Simulation summary

At the DFT (r2SCAN) level, the (0 1 0) TiZrHf2N2 surface (Amm2, No. 38) (3.7 Å film) shows an electronic density of states near the Fermi level (within about 0.2 eV) of 0.865 states/eV per atom.
According to DFT (r2SCAN), W5Ta4 (I4/mmm, No. 139) has an electronic density of states near the Fermi level (within about 0.2 eV) of 0.596 states/eV per atom.
According to DFT-PBEsol, AgPdSc2 (Fm-3m, No. 225) has an electronic density of states near the Fermi level (within about 0.2 eV) of 0.787 states/eV per atom, a mean Fermi velocity ⟨vF⟩ of 4.814 10⁵ m/s, a GH of 33.50 GPa, an isotropic Young's modulus in the Voigt–Reuss–Hill (VRH) scheme of 91.09 GPa, an elastic modulus C11 of 139.2 GPa and an elastic modulus C12 of 92.48 GPa.
According to DFT (LDA), the (0001) surface of Sc4RhNi2 (R-3m) (21.6 Å film) has an electronic density of states near the Fermi level (within about 0.2 eV) of 0.622 states/eV per atom.
According to DFT (r2SCAN), MgMn2Rh3 (P4/mmm) has an electronic density of states near the Fermi level (within about 0.2 eV) of 0.903 states/eV per atom, a spin polarization near the Fermi level of 61.55 % and a maximum local spin moment of 3.772 μB.
At the WC level, Ba2Sr6Ca (C2/m) shows an electronic density of states near the Fermi level (within about 0.2 eV) of 1.404 states/eV per atom.
At the hybrid DFT (HSE06) level, the (0 1 0) WTa11 surface (Cmmm, No. 65) (20.8 Å film) shows an electronic density of states near the Fermi level (within about 0.2 eV) of 0.948 states/eV per atom.
According to DFT-PBEsol, the (0 1 0) ZnZr2Si surface (Amm2, No. 38) (7.6 Å film) has an electronic density of states near the Fermi level (within about 0.2 eV) of 0.846 states/eV per atom.
According to vdW-DF-cx, the (1 0 0) FeTi4 surface (I4/m, No. 87) (10.6 Å film) has an electronic density of states near the Fermi level (within about 0.2 eV) of 1.326 states/eV per atom.
According to DFT-PBEsol, the (1 0 0) AgMoZr6 surface (C2/m, No. 12) (9.3 Å film) has an electronic density of states near the Fermi level (within about 0.2 eV) of 1.032 states/eV per atom.
According to DFT-PBEsol, the (1 0 0) Ru6Mo surface (C2/m, No. 12) (8.4 Å film) has an electronic density of states near the Fermi level (within about 0.2 eV) of 1.116 states/eV per atom.
At the hybrid DFT (HSE06) level, the (11-20) surface of CoCu3 (P-6m2) (7.5 Å film) shows an electronic density of states near the Fermi level (within about 0.2 eV) of 0.272 states/eV per atom and a maximum local spin moment of 2.146 μB.